Compound & Case & Method & Remark & Core-level O 1s binding energy (from the vacuum level of the adsorbate-free surface, calibrated to one measured line) [eV] & Core-level O 1s binding-energy shift (relative to the substrate's own line) [eV] \\
\hline
OH-terminated amorphous SiO$_{2}$ (4.1 OH nm⁻²) & O atom (in a molecule with no bond to the surface; bonded to C; one of 6 alike) of intact adsorbed Mo(CO)6, coverage 0.69 per nm² & PBEsol ΔSCF on r2SCAN+rVV10 geometries & its lab check passed, but had no case like this; one small patch, and a learned potential made the glass; the surface is metastable, as it has a lower form & 539.16 & 1.00 \\